* monoclinic NbSc₃N₄ (#13): r2SCAN volume 11 Å3/atom
* monoclinic Gd₄KH₃Br₈ (#6): r2SCAN bulk modulus B 17 GPa
* rhombohedral Bi₈Te₃ (#166): optB86b-vdW formation energy per atom -0.1 eV per atom
* Nb2Rh2B3 (Pca21): r2SCAN net magnetic moment μ 0.0 Bohr magnetons per atom
* Ag2Cu3O6 (P-1): r2SCAN formation energy per atom -0.5 eV per atom
* tetragonal V₂SF₄ (#129): r2SCAN maximum local moment m_max 1.47 Bohr magnetons, magnetisation μ0M 0.00 T, E(lowest non-FM order) − E(FM) -8 meV per magnetic atom
* trigonal Mn₂CaAs₂ (#164): r2SCAN formation energy per atom -0.9 eV per atom
* CoMnGaCrN4 (Amm2): r2SCAN volume 10 Å3/atom
* triclinic V₂Al₂O₇ (1̄21) (#2): r2SCAN ionization potential 5.6 eV
* monoclinic Cu₅Si₂ (#12): PET-MAD, harmonic, on a structure that the potential relaxed and DFT didn't lowest Γ-point optical phonon frequency from a machine-learned potential (negative if imaginary) 90 cm⁻¹, ω_max(Γ) (MLIP, no LO-TO splitting) 352 cm⁻¹, lowest cell-doubling zone-boundary phonon frequency (MLIP, imaginary modes shown as negative) 66 cm⁻¹, imaginary soft-mode frequency from an ML potential (most negative value, 0 if none) 0 cm⁻¹, highest phonon frequency from a machine-learned interatomic potential 353 cm⁻¹, average vibrational frequency calculated with a machine-learned force field 193 cm⁻¹
* monoclinic NbMg₂N₃ (#15): HSE06 calculated bandgap energy 1.2 eV
* orthorhombic Ba₂LuO₅ (#59): r2SCAN (remark: the magnetic order is undecided) net magnetic moment μ 0.1 Bohr magnetons per atom
* tetragonal ZnTc₄Hf₃ (#123): r2SCAN volume 17 Å3/atom
* MgTi4Mn2 (R-3m), (21-37) surface: r2SCAN γ_surf 1.9 J/m²
* monoclinic ScAsF₈ (#12): r2SCAN+rVV10 volume 16 Å3/atom
* cubic AlPtSc₂ (#225): r2SCAN formation energy per atom -0.9 eV per atom